NaTlNpCl5 (C2/c) / r2SCAN+rVV10 / electron effective mass along a direction 2° from [001]: 41 mₑ
cesium niobate (CsNbO3) (P2_1/c) / r²SCAN / m_e* at 2° from a: 4.4 mₑ / electron effective mass m_e* at 2° from the (001) normal: 18 mₑ / electron m* (∥ b): 29 mₑ
KCdPuBr6 (P-31c) / r2SCAN+rVV10 / electron effective mass in the ab plane: 48 mₑ
BiAl(PO4)2 (C2/m) / r²SCAN / m_e*[001]: 1.0 mₑ / electron m* (∥ b): 1.5 mₑ / effective mass of electrons normal to the (100) plane: 3.5 mₑ